* CuNi3Ca2 [R-3m]: r²SCAN magnitude of the Ni quadrupole coupling constant 10.5 MHz, highest-frequency Ni NQR line 5.27 MHz, Vzz(Cu) -5.62 ×10²¹ V/m², Cu-site field-gradient asymmetry parameter 0.00, magnitude of the Cu quadrupole coupling constant 29.9 MHz, highest-frequency Cu NQR line 14.9 MHz
* La3NiGaS7 [P63]: r²SCAN magnitude of the Ni quadrupole coupling constant 4.64 MHz, highest-frequency Ni NQR line 2.32 MHz, Vzz(Ga) -0.70 ×10²¹ V/m², Ga-site field-gradient asymmetry parameter 0.00, magnitude of the Ga quadrupole coupling constant 2.90 MHz, highest-frequency Ga NQR line 1.45 MHz
* Mn4ZrP2 [P4_2/mnm]: r²SCAN magnitude of the Mn quadrupole coupling constant 25.8 MHz, highest-frequency Mn NQR line 7.64 MHz, Vzz(P) 1.77 ×10²¹ V/m², P-site field-gradient asymmetry parameter 0.28
* CeKRbF6 [P-31c]: r²SCAN magnitude of the K quadrupole coupling constant 2.49 MHz, highest-frequency K NQR line 1.25 MHz, Vzz(Ce) 13.4 ×10²¹ V/m², Ce-site field-gradient asymmetry parameter 0.00, Vzz(F) 2.30 ×10²¹ V/m², F-site field-gradient asymmetry parameter 0.20